First-principles data

crystal  case  theory  remark  result
amorphous SiO$_{2}$ with 4.1×10¹⁴ OH/cm²  reaction O-H* + Ru(EtCp)2 → O-Ru(EtCp)* + EtCpH (Ru(EtCp)2 = bis(ethylcyclopentadienyl)ruthenium) at a full inhibitor layer of bis(dimethylamino)dimethylsilane (bound by SiMe2(NMe2)2 + H* → SiC4H12N* + C2H7N; 2.1 per nm²), less one molecule per cell,, 1.45 nm² surface unit cell, gas-phase pressure of 10 Pa  transition-state theory on rev-vdW-DF2//r2SCAN+rVV10  not checked against measurements; one patch of a glass that a learned potential made; the reference layer relaxed to a lower form; the slab has a lower form; with estimated vibrations  log10 k in s⁻¹ for the product desorption step at 250 °C 7.8; log10 of the reactive sticking coefficient at 250 °C -21.1
amorphous HfO2 with 6.7 OH per nm²  reaction [C2H3O2]* + HfCp(OMe)3 → OMe* + [C2H3O2]Hf(C5H5)(OMe)2* (HfCp(OMe)3 = (cyclopentadienyl)trimethoxohafnium) at a full inhibitor layer of acetic acid (bound by AcOH + OH* → C2H3O2* + H2O; 6.7 per nm²), less one molecule per cell,, 1.19 nm² cell  rev-vdW-DF2//r2SCAN+rVV10  not checked against measurements; one patch of a glass that a learned potential made  reaction energy to the adsorbed products, relative to the separated reactants -1.05 eV
amorphous MoO$_{3}$ with 4.1 OH/nm² (model of the native oxide on Mo)  MoO2Cl2 adsorbed on a full inhibitor layer of bis(dimethylamino)dimethylsilane (bound by SiMe2(NMe2)2 + H* → SiC4H12N* + C2H7N; 2.0 per nm²), lateral cell area: 1.46 nm²  transition-state theory on optB88-vdW//r2SCAN+rVV10  not checked against measurements; one patch of a glass that a learned potential made; with estimated vibrations  activation energy for molecular desorption from the Arrhenius equation at 400 °C 0.72 eV; log10[k$_{des}$,mol (s⁻¹)] at 250 °C 11.1; log10[k$_{des}$,mol (s⁻¹)] at 400 °C 12.7
bare TiN(100) slab  (cyclopentadienyl)indium adsorbed on a full inhibitor layer of aniline (bound by aniline → C6H6N* + ½ H2; 4.5 per nm²), less one molecule per cell,, 1.78 nm² surface unit cell, gas-phase pressure of 10 Pa  transition-state theory on optB88-vdW//r2SCAN+rVV10  not checked against measurements; its electronic state is in doubt; with estimated vibrations  common logarithm of the fraction of sites occupied by the intact molecule at equilibrium at 250 °C, disregarding reactions -6.8
bare ruthenium(0001)  reaction [C5H7O2]* + HfCp2Me2 → Me* + [C5H7O2]Hf(C5H5)2Me* (HfCp2Me2 = bis(cyclopentadienyl)dimethylhafnium) at a full inhibitor layer of acetylacetone (enol) (bound by Hacac → C5H7O2* + ½ H2; 2.5 per nm²), 1.57 nm² surface unit cell, gas-phase pressure of 10 Pa  transition-state theory on optB88-vdW//r2SCAN+rVV10  not checked against measurements; other bonds change too; with estimated vibrations  Arrhenius activation energy referenced to the adsorbed state at 250 °C 0.76 eV; log10 k$_{fwd}$ (k$_{fwd}$ in s⁻¹, adsorbed reactant) at 250 °C 3.3; decadic logarithm of the reverse reaction rate constant, k in s⁻¹, at 250 °C -1.3; log10 of the reactive sticking coefficient at 250 °C -5.0
bare Cu(100)  reaction HfCp(NMe2)3 → Hf(C5H5)(NMe2)2* + NMe2* (HfCp(NMe2)3 = (cyclopentadienyl)tris(dimethylamido)hafnium), 1.01 nm² cell  r2SCAN+rVV10  this method missed its lab check on barriers; crowded by its periodic images; the adsorbed molecule has a nearly broken bond  activation energy E$_{a}$ referenced to the adsorbed state 0.72 eV
bare W(110)  reaction [C6H6N]* + Ta(NMe2)5 → NMe2* + [C6H6N]Ta(NMe2)4* (Ta(NMe2)5 = pentakis(dimethylamido)tantalum) at a full inhibitor layer of aniline (bound by aniline → C6H6N* + ½ H2; 2.7 per nm²), less one molecule per cell,, 1.48 nm² cell, gas at 10 Pa  transition-state theory on optB88-vdW//r2SCAN+rVV10  not checked against measurements; from a constrained structure, not a true saddle; with estimated vibrations  log10 of the site-normalised net rate (s⁻¹) at 150 °C, parallel reactions not considered -14.5; log10 of the site-normalised net rate (s⁻¹) at 250 °C, parallel reactions not considered -12.9; log10 of the site-normalised net rate (s⁻¹) at 350 °C, parallel reactions not considered -11.9
bare cobalt(0001)  reaction CoCp2 → Co(C5H5)* + C5H5* (CoCp2 = bis(cyclopentadienyl)cobalt) at a full inhibitor layer of acetic acid (bound by AcOH → C2H3O2* + ½ H2; 6.8 per nm²), lateral cell area: 1.47 nm²  rev-vdW-DF2//r2SCAN+rVV10  not checked against measurements; a structure isn't fully relaxed; a surface atom is drawn up, over an unknown barrier; from a constrained structure, not a true saddle; its electronic state is in doubt  activation energy E$_{a}$ referenced to the adsorbed state 4.50 eV